According to Boltzmann equation in PET-MAD, on a structure that the potential relaxed and DFT didn't, PdZr3C (Cmcm) (temperature: 300) has a mean frequency-normalised phonon linewidth at 300 K from MLIP-based Boltzmann transport of 0.83 %, a MLIP-BTE fraction of phonon thermal conductivity arising from intermode tunneling at 300 K of 1.85 %, a four-phonon scattering fraction for heat-carrying phonons at 300 K (BTE, MLIP) of 5.6 % and a phonon mean-free-path at a normalised accumulated thermal conductivity of 0.5 at 300 K (Peierls–Boltzmann equation, ML interatomic potential) of 22.7 nm. At the r2SCAN meta-GGA level, double perovskite ReCaSr2O6 (remark: the magnetic order is undecided) shows a net magnetization of 0.10 μB/atom. At the r2SCAN meta-GGA level, the (101) surface of ThRhSi3 (I4mm) shows a surface energy of 1.58 J m⁻². At the ensemble Monte Carlo (on r2SCAN's valleys corrected by HSE06) level, MgGa2SnN4 (I-42m) shows a percentage fall in electron velocity from its maximum on doubling the field of 33 %, an electron vd,max of 3.20 10⁷ cm/s, a field required for 90% of maximum electron velocity of 110 kV/cm, a Monte Carlo electron mobility along the field of 2300 cm2/V·s, a threshold field Eth for peak electron velocity of 150 kV/cm and an average electron energy at 300 kV/cm of 1.392 eV. According to HSE06+D3, tetradymite-type Sb2Te2Se (temperature: 300) has a 4-phonon scattering normalised by total scattering for heat-transporting modes at 300 K (phonon Boltzmann equation, HSE06 hybrid DFT) of 9.0 % and a mean free path above which phonons carry half of the heat at 300 K (Boltzmann transport, HSE06) of 21.7 nm. According to r2SCAN meta-GGA, copper germanium sulphide (Imm2) has a T_vis (daylight, 10 nm thick film) of 58 %, a plasmonic figure of merit −ε′/ε″ at 633 nm of 0.00, a power reflection coefficient at 633 nm of 29 %, a polarization-dependent reflectance difference (633 nm) of 2 points, a ⟨ε2^inter⟩ (λ = 800–2500 nm) of 5.1 and an average 700–1350 nm optical absorption per particle volume for a small spherical nanoparticle in water of 3.9 μm² per μm³. At the r2SCAN meta-GGA level, VNiF6 (R-3) shows an incompressibility of 34 GPa. According to optB86b-vdW, BiZrH (P-6m2) has a theoretical band-gap energy of 0.00 eV. According to r2SCAN meta-GGA, MoZnSr2O6 (P21/c) has a net magnetization of 0.00 μB/atom. According to DD-r2SCANH with spin-orbit coupling, 10H-zinc monosulfide (P63mc) has a theoretical band-gap energy of 3.92 eV. As measured, ZnS (phase not stated) has a band gap of 3.54 eV (300 K, direct). According to HSE06 hybrid DFT, WMg3O6 (R-3) has a theoretical minimum direct energy gap of 4.99 eV, a density of 5.38 g/cm^3 and a formation energy ΔEcp relative to the most competing phases of 25 meV per atom. According to r2SCAN meta-GGA, VSeCl (I-4m2) has a maximum magnetic moment on an individual atom of 1.85 Bohr magnetons, a magnetization of 0.36 T and a FM stabilisation energy against the most favourable competing order of 2 meV per magnetic atom. At the r2SCAN+rVV10 level, CuBi2Se3Cl (C2/m) shows a net magnetization of 0.00 μB/atom. At the r2SCAN+rVV10 level, Sn4Pd6Sr (P-6m2) shows a net magnetization of 0.00 μB/atom. At the r2SCANh level, gadolinium scandium oxide (P63cm) shows a formation enthalpy of -3.79 eV/atom. At the r2SCAN meta-GGA level, the (10-10) facet of barium niobium gallium silicate (P321) shows an ionisation energy of 5.65 eV. At the r2SCAN meta-GGA level, the (001) facet of CuAu-ordered GaInP2 shows a surface energy of 1.01 J m⁻². At the r2SCAN meta-GGA level, H-phase AlTi2N shows a plasma energy ħω_p (r2SCAN) of 3.94 eV, a r2SCAN resistivity of a square wire of width 8 nm at 300 K of 29.0 uOhm cm, a ρph(77 K) from Ziman's formula with r2SCAN of 0.95 uOhm cm, a Drude momentum relaxation time at T = 300 K calculated with r²SCAN of 17.6 fs, a phonon-limited (1/ρ)(dρ/dT) at T = 300 K from r2SCAN of 0.456 % per K and a resistivity anisotropy ρ_max/ρ_min of 1.51. According to G0W0 from r2SCAN, zircon-type ZrSiO4 has a G0W0 onset of fast impact ionisation for electrons of 10.3 eV, a fast impact ionisation onset E_onset for holes (G₀W₀) of 17.7 eV, a G0W0 electron lifetime at 15 eV above the CBM of 1.69 fs and a theoretical G₀W₀ bandgap Eg entering the impact ionisation rates of 7.30 eV. Experimentally, it has a band gap of 6.5 eV (body-centred tetragonal, approximate experimental value). At the r2SCAN meta-GGA level, the (21-30) facet of CoFe3Nb2 (P63/mmc) shows a surface energy of 2.75 J m⁻². According to r2SCAN meta-GGA, NbV2C2 (R-3m) has a density of 6.53 g/cm^3, a formation energy ΔEcp relative to the most competing phases of 64 meV per atom, an atomization energy per atom of 6.77 eV/atom and a N(EF) of 0.49 per eV per atom. At the HSE06 with spin-orbit coupling where it matters, at 300 K level, chalcopyrite silver aluminium diselenide (I-42d) shows a conduction-band DOS effective mass from HSE06 of 0.17 mₑ. According to r2SCAN meta-GGA, chromium antimonate (I41md) has an incompressibility of 222 GPa. According to Eliashberg theory (on r2SCAN's linear response, with PBEsol's spin-orbit correction), HfZnAl2 (P4/mmm) has a Sommerfeld coefficient γ (r2SCAN, SOC-corrected where applicable) of 2.61 mJ/(mol K²), an anisotropic Eliashberg Tc (r2SCAN, with any spin-orbit correction) of 0.0 K, a dimensionless e-ph coupling constant of 0.19, a superconducting Tc within the isotropic approximation to Eliashberg theory of 0.0 K, a λ⟨ω²⟩ (r2SCAN, with any SOC correction) of 130 meV² and a r2SCAN logarithmically averaged phonon energy ħω_log, with the spin-orbit coupling correction if any of 21.6 meV. According to Boltzmann equation in PET-MAD, on a structure that the potential relaxed and DFT didn't, scandium sesquioxide (Ia-3) (temperature: 300) has a MLIP-BTE fraction of phonon thermal conductivity arising from intermode tunneling at 300 K of 9.40 %, a four-phonon scattering fraction for heat-carrying phonons at 300 K (BTE, MLIP) of 2.4 %, a phonon mean-free-path at a normalised accumulated thermal conductivity of 0.5 at 300 K (Peierls–Boltzmann equation, ML interatomic potential) of 72.5 nm, a 300 K lattice thermal conductivity (LTC) along a from the Peierls–Boltzmann equation using a machine-learned potential of 12.67 W/(m·K), a b-axis lattice thermal conductivity at 300 K (machine-learned interatomic potential, phonon BTE) of 12.67 W/(m·K) and a lattice thermal conductivity along the c axis at 300 K (BTE, MLIP) of 12.67 W/(m·K). When Sc2O3 (Ia-3) is measured, the thermal conductivity is 18 W/(m K) (cubic). According to HSE06 hybrid DFT, CdPo (F-43m) has a formation enthalpy of -0.41 eV/atom. At the AMSET without the carriers' screening of phonons (r2SCAN's bands fitted to HSE06's, with spin-orbit coupling) level, Mg3SeS2 (Cc) shows a fraction of hole scattering due to polar phonons in the pure crystal at 600 K of 81 %, an AMSET peak σS² along the most favorable axis divided by σS² along the least favorable axis at equal p-type doping and 600 K of 2.1, a p-type PF_max (AMSET, best axis, 600 K) of 5.0 μW/(cm K²), a p-type conductivity at p = 10¹⁹ cm⁻³ and 600 K (AMSET) of 2 S/cm and a μh (p = 10¹⁹ cm⁻³, 600 K, AMSET) of 1 cm2/V·s. At the Meep, on r2SCAN+rVV10 with the gap of HSE06 level, Al4CdSb4S (R3m) shows an extinction ratio of the wire grid at 193 nm of 16.2 dB and a wire-grid transmittance T at λ = 193 nm of 32 %. According to r2SCAN meta-GGA, CuGaSeS (Cc) has a shear modulus G of 36 GPa and an elastic modulus (E) of 93 GPa. According to r2SCAN+rVV10, the (001) facet of Hf2N2S (Immm) has a surface energy of 1.24 J m⁻². At the r2SCAN with the coupling to phonons level, AlTi3N (Cmcm) shows a Sommerfeld coefficient γ (r2SCAN, SOC-corrected where applicable) of 8.52 mJ/(mol K²). At the a fit to the RPA's screening (on r2SCAN's bands) level, Ca2Li3SbO6 (Fddd) shows an inverse screening radius of 1.38 Å⁻¹.